thermal ALD of RhAl on Al/Rh-terminated RhAl(110) from RhF6, then AlH3(N(CH3)3), doses: 10 Pa for 2 s then 100 Pa for 10 s, with 5 s purges; a mean-field microkinetic model on r²SCAN+rVV10//rev-vdW-DF2 (worse than guessing on published processes) (remark: this model missed its lab check; some by-products' volatility is assumed; saturation is unsure, as dense layers rebuild the surface; no growth of RhAl, with solid C favoured; that may be false, as this functional puts deposition too far uphill; the co-reactant alone keeps depositing its own metal); net areal density of Al atoms added per cycle at 200 °C: 0.00 atoms/nm²; net areal density of Rh atoms added per cycle at 200 °C: 0.00 atoms/nm²
thermal ALD of Al3Sc on Al/Sc-terminated Al3Sc(111) from ScCp3, then Al(C2H5)3, doses: 10 Pa for 2 s then 100 Pa for 10 s, with 5 s purges; a mean-field microkinetic model on rev-vdW-DF2 (worse than guessing on published processes) (remark: this model missed its lab check; the precursor already loosens a ligand as it lands; the model has no sink for the precursor's carbon, so any that stays limits growth; no growth of Al3Sc, with solid C favoured; that may be false, as this functional puts deposition too far uphill); net areal density of Al atoms added per cycle at 400 °C: 0.00 atoms/nm²; net areal density of Sc atoms added per cycle at 400 °C: 0.00 atoms/nm²
thermal ALD of CoAl on Al/Co-terminated CoAl(110) from Co(acac)2, then AlH3(N(CH3)3), doses: 10 Pa for 2 s then 100 Pa for 10 s, with 5 s purges, acac: acetylacetonate; a mean-field microkinetic model on RPBE//rev-vdW-DF2 (worse than guessing on published processes) (remark: this model missed its lab check; the model has no sink for the precursor's carbon, so any that stays limits growth; the cycles deposit an excess of the co-reactant's metal; the co-reactant alone keeps depositing its own metal); net areal density of Al atoms added per cycle at 400 °C: 1.1e+07 atoms/nm²; net areal density of Co atoms added per cycle at 400 °C: 0.00 atoms/nm²
thermal ALD of NiAl on Al/Ni-terminated NiAl(110) from Ni(Me-amd)2, then AlH3(N(CH3)3), doses: 10 Pa for 2 s then 100 Pa for 10 s, with 5 s purges, Me-amd: N,N'-dimethylacetamidinate; a mean-field microkinetic model on optB88-vdW//rev-vdW-DF2 (worse than guessing on published processes) (remark: this model missed its lab check; growth from the precursor alone may be false; the precursor already loosens a ligand as it lands; the model has no sink for the precursor's carbon, so any that stays limits growth; unlimited, CVD-like growth from an endless supply of gas, off the film's composition, with solid C favoured; the amount may depend on the film's assumed reach; the co-reactant alone keeps depositing its own metal); net areal density of Al atoms added per cycle at 200 °C: 1.3e+07 atoms/nm²; net areal density of Ni atoms added per cycle at 200 °C: 76 atoms/nm²; net areal density of Al atoms added per cycle at 300 °C: 1.2e+07 atoms/nm²; net areal density of Ni atoms added per cycle at 300 °C: 6100 atoms/nm²; net areal density of Al atoms added per cycle at 400 °C: 1.1e+07 atoms/nm²; net areal density of Ni atoms added per cycle at 400 °C: 110000 atoms/nm²
thermal ALD of Al3Ti on Al-terminated Al3Ti(110) from TiCpCl3, then Al(CH3)3, then H2, doses: 10 Pa for 2 s then 100 Pa for 10 s then 100 Pa for 10 s, with 5 s purges; a mean-field microkinetic model on r²SCAN+rVV10//rev-vdW-DF2 (worse than guessing on published processes) (remark: this model missed its lab check; the model has no sink for the precursor's carbon, so any that stays limits growth; no growth of Al3Ti, with solid TiC favoured; that may be false, as this functional puts deposition too far uphill; the amount may depend on the film's assumed reach; not yet steady); net areal density of Al atoms added per cycle at 200 °C: 0.011 atoms/nm²; net areal density of Ti atoms added per cycle at 200 °C: 0.00 atoms/nm²
thermal ALD of CuAl2 on Al-terminated θ-CuAl2(001) from [Cu(Me-amd)]2, then Al(N(CH3)2)3, then H2, doses: 10 Pa for 2 s then 100 Pa for 10 s then 100 Pa for 10 s, with 5 s purges, Me-amd: N,N'-dimethylacetamidinate; a mean-field microkinetic model on r²SCAN+rVV10//rev-vdW-DF2 (worse than guessing on published processes) (remark: this model missed its lab check; growth from the precursor alone may be false; the precursor already loosens a ligand as it lands; the model has no sink for the precursor's carbon, so any that stays limits growth; saturation is unsure, as dense layers rebuild the surface; no growth of CuAl2, with solid C favoured; that may be false, as this functional puts deposition too far uphill; the co-reactant alone keeps depositing its own metal); net areal density of Al atoms added per cycle at 200 °C: 0.00 atoms/nm²; net areal density of Cu atoms added per cycle at 200 °C: 0.00 atoms/nm²
thermally activated atomic layer deposition of TiAl on (110)-oriented, aluminum-terminated gamma TiAl via a TiI4–Al(CH3)3 pulse sequence, doses: 10 Pa for 2 s then 100 Pa for 10 s, with 5 s purges; a mean-field microkinetic model on RPBE//rev-vdW-DF2 (worse than guessing on published processes) (remark: this model missed its lab check; saturation is unsure, as dense layers rebuild the surface; no growth of TiAl, with solid TiC favoured; that may be false, as this functional puts deposition too far uphill; not yet steady); net areal density of Al atoms added per cycle at 200 °C: 0.036 atoms/nm²; net areal density of Ti atoms added per cycle at 200 °C: 0.026 atoms/nm²
thermal ALD of RuAl on Al-terminated RuAl(100) from Ru(dmbd)(CO)3, then AlCl3, then H2, doses: 10 Pa for 2 s then 100 Pa for 10 s then 100 Pa for 10 s, with 5 s purges, dmbd: 2,3-dimethylbutadiene; a mean-field microkinetic model on optB88-vdW//rev-vdW-DF2 (worse than guessing on published processes) (remark: this model missed its lab check; growth from the precursor alone may be false; the model has no sink for the precursor's carbon, so any that stays limits growth; no growth of RuAl, with solid C favoured; that may be false, as this functional puts deposition too far uphill); net areal density of Al atoms added per cycle at 100 °C: 0.00 atoms/nm²; net areal density of Ru atoms added per cycle at 100 °C: 0.00 atoms/nm²; net areal density of Al atoms added per cycle at 200 °C: 0.00 atoms/nm²; net areal density of Ru atoms added per cycle at 200 °C: 0.00 atoms/nm²; net areal density of Al atoms added per cycle at 300 °C: 0.00 atoms/nm²; net areal density of Ru atoms added per cycle at 300 °C: 0.00 atoms/nm²
thermal ALD of IrAl on Al/Ir-terminated IrAl(110) from Ir(acac)(CO)2, then Al(C2H5)3, doses: 10 Pa for 2 s then 100 Pa for 10 s, with 5 s purges, acac: acetylacetonate; a mean-field microkinetic model on r²SCAN+rVV10//rev-vdW-DF2 (worse than guessing on published processes) (remark: this model missed its lab check; growth from the precursor alone may be false; the model has no sink for the precursor's carbon, so any that stays limits growth; no growth of IrAl, with solid Al2O3 favoured; that may be false, as this functional puts deposition too far uphill; the co-reactant alone keeps depositing its own metal; not yet steady); net areal density of Al atoms added per cycle at 400 °C: 0.00 atoms/nm²; net areal density of Ir atoms added per cycle at 400 °C: 0.00 atoms/nm²
Al$_{3}$Ta-on-Al$_{3}$Ta(110) thermal ALD (Al-terminated starting surface, Ta(CH$_{3}$)$_{3}$Cl$_{2}$ pulse then AlH(CH$_{3}$)$_{2}$ pulse), doses: 10 Pa for 2 s then 100 Pa for 10 s, with 5 s purges; a mean-field microkinetic model on RPBE//rev-vdW-DF2 (worse than guessing on published processes) (remark: this model missed its lab check; growth from the precursor alone may be false; the model has no sink for the precursor's carbon, so any that stays limits growth; saturation is unsure, as dense layers rebuild the surface; the cycles deposit an excess of the co-reactant's metal; the co-reactant alone keeps depositing its own metal); net areal density of Al atoms added per cycle at 200 °C: 2.2 atoms/nm²; net areal density of Ta atoms added per cycle at 200 °C: 0.00 atoms/nm²; net areal density of Al atoms added per cycle at 300 °C: 8.4 atoms/nm²; net areal density of Ta atoms added per cycle at 300 °C: 0.00 atoms/nm²; net areal density of Al atoms added per cycle at 400 °C: 260 atoms/nm²; net areal density of Ta atoms added per cycle at 400 °C: 0.00 atoms/nm²